[a calculation of effective masses (r2SCAN on HSE06's structure, without spin-orbit coupling)] AgPtPS2 [P21/c]: energy separation between the CBM and the opposite-spin conduction band edge = 0.00 eV, energy of the next band above the CBM at the same k-point, relative to the CBM = 0.25 eV, smallest separation ΔE_min to the next band for near-edge hole states = 0.00 eV, lowest hole effective mass in any crystal direction = 0.92 mₑ, maximum eigenvalue of the hole effective-mass tensor = 2.73 mₑ, splitting between the spin-up and spin-down valence band maxima = 0.00 eV
[a calculation of effective masses (r2SCAN on HSE06's structure, without spin-orbit coupling)] ordered Ga0.5Al0.5N [P3m1]: energy separation between the CBM and the opposite-spin conduction band edge = 0.00 eV, energy of the next band above the CBM at the same k-point, relative to the CBM = 2.84 eV, smallest separation ΔE_min to the next band for near-edge hole states = 0.00 eV, lowest hole effective mass in any crystal direction = 1.35 mₑ, maximum eigenvalue of the hole effective-mass tensor = 3.31 mₑ, splitting between the spin-up and spin-down valence band maxima = 0.00 eV
[a calculation of effective masses (r2SCAN on HSE06's structure, without spin-orbit coupling)] Mg2GeSiN4 [Pc]: energy separation between the CBM and the opposite-spin conduction band edge = 0.00 eV, energy of the next band above the CBM at the same k-point, relative to the CBM = 1.99 eV, smallest separation ΔE_min to the next band for near-edge hole states = 0.03 eV, lowest hole effective mass in any crystal direction = 1.06 mₑ, maximum eigenvalue of the hole effective-mass tensor = 3.74 mₑ, splitting between the spin-up and spin-down valence band maxima = 0.00 eV
[r²SCAN] silver bismuth tetraiodide [Imma]: energy separation between the CBM and the opposite-spin conduction band edge = 0.00 eV, energy of the next band above the CBM at the same k-point, relative to the CBM = 0.52 eV, smallest separation ΔE_min to the next band for near-edge hole states = 0.00 eV, lowest hole effective mass in any crystal direction = 0.53 mₑ, maximum eigenvalue of the hole effective-mass tensor = 15.67 mₑ, splitting between the spin-up and spin-down valence band maxima = 0.00 eV
[a calculation of effective masses (r2SCAN on HSE06's structure, without spin-orbit coupling)] ordered Ga0.125Al0.875N [Cm]: energy separation between the CBM and the opposite-spin conduction band edge = 0.00 eV, energy of the next band above the CBM at the same k-point, relative to the CBM = 1.21 eV, smallest separation ΔE_min to the next band for near-edge hole states = 0.08 eV, lowest hole effective mass in any crystal direction = 0.44 mₑ, maximum eigenvalue of the hole effective-mass tensor = 3.47 mₑ, splitting between the spin-up and spin-down valence band maxima = 0.00 eV
[r²SCAN] BaPbO2 [C2/c]: energy separation between the CBM and the opposite-spin conduction band edge = 0.00 eV, energy of the next band above the CBM at the same k-point, relative to the CBM = 1.40 eV, smallest separation ΔE_min to the next band for near-edge hole states = 0.33 eV, lowest hole effective mass in any crystal direction = 0.58 mₑ, maximum eigenvalue of the hole effective-mass tensor = 3.77 mₑ, splitting between the spin-up and spin-down valence band maxima = 0.00 eV
[r²SCAN] SnIrSe [P21/c]: energy separation between the CBM and the opposite-spin conduction band edge = 0.00 eV, energy of the next band above the CBM at the same k-point, relative to the CBM = 0.75 eV, smallest separation ΔE_min to the next band for near-edge hole states = 0.42 eV, lowest hole effective mass in any crystal direction = 0.29 mₑ, maximum eigenvalue of the hole effective-mass tensor = 0.51 mₑ, splitting between the spin-up and spin-down valence band maxima = 0.00 eV
[a calculation of effective masses (r2SCAN on HSE06's structure, without spin-orbit coupling)] Mg2InAsN4 [Pmn21]: energy separation between the CBM and the opposite-spin conduction band edge = 0.00 eV, energy of the next band above the CBM at the same k-point, relative to the CBM = 2.01 eV, smallest separation ΔE_min to the next band for near-edge hole states = 0.09 eV, lowest hole effective mass in any crystal direction = 0.87 mₑ, maximum eigenvalue of the hole effective-mass tensor = 9.52 mₑ, splitting between the spin-up and spin-down valence band maxima = 0.00 eV
[a calculation of effective masses (r2SCAN on HSE06's structure, without spin-orbit coupling)] RbBaPS4 [Pnma]: energy separation between the CBM and the opposite-spin conduction band edge = 0.00 eV, energy of the next band above the CBM at the same k-point, relative to the CBM = 0.22 eV, smallest separation ΔE_min to the next band for near-edge hole states = 0.00 eV, lowest hole effective mass in any crystal direction = 0.68 mₑ, maximum eigenvalue of the hole effective-mass tensor = 10.4 mₑ, splitting between the spin-up and spin-down valence band maxima = 0.00 eV
[a calculation of effective masses (r2SCAN on HSE06's structure, without spin-orbit coupling)] Al2SnO5 [Cmcm]: energy separation between the CBM and the opposite-spin conduction band edge = 0.00 eV, energy of the next band above the CBM at the same k-point, relative to the CBM = 1.57 eV, smallest separation ΔE_min to the next band for near-edge hole states = 0.00 eV, lowest hole effective mass in any crystal direction = 1.67 mₑ, maximum eigenvalue of the hole effective-mass tensor = 4.89 mₑ, splitting between the spin-up and spin-down valence band maxima = 0.00 eV
[a calculation of effective masses (r2SCAN on HSE06's structure, without spin-orbit coupling)] Ca2PbO4 [Pbam]: energy separation between the CBM and the opposite-spin conduction band edge = 0.00 eV, energy of the next band above the CBM at the same k-point, relative to the CBM = 1.30 eV, smallest separation ΔE_min to the next band for near-edge hole states = 0.22 eV, lowest hole effective mass in any crystal direction = 1.23 mₑ, maximum eigenvalue of the hole effective-mass tensor = 4.83 mₑ, splitting between the spin-up and spin-down valence band maxima = 0.00 eV
[a calculation of effective masses (r2SCAN on HSE06's structure, without spin-orbit coupling)] Nd2SiS5 [P21/c]: energy separation between the CBM and the opposite-spin conduction band edge = 0.00 eV, energy of the next band above the CBM at the same k-point, relative to the CBM = 0.06 eV, smallest separation ΔE_min to the next band for near-edge hole states = 0.00 eV, lowest hole effective mass in any crystal direction = 1.00 mₑ, maximum eigenvalue of the hole effective-mass tensor = 4.72 mₑ, splitting between the spin-up and spin-down valence band maxima = 0.00 eV